a-InGaZnO₄ at a low density of 4.75 g/cm³, O atom (bonded to 2 In and 1 Ga; 3.52 Å from the defect) at an O vacancy holding one H (charge -1; as H on metal; the missing O was bonded to 3 In; nearest metals In at 2.0 Å, In at 2.6 Å, In at 2.9 Å, Zn at 3.1 Å and In at 3.6 Å) | LAK on r2SCAN geometries (remark: such values missed their lab check; a learned potential made the glass; metals trap two of the electrons, and in HSE06 such forms are almost never as stable as charge +1) | ¹⁷O quadrupole coupling constant (C_Q): -4.02 MHz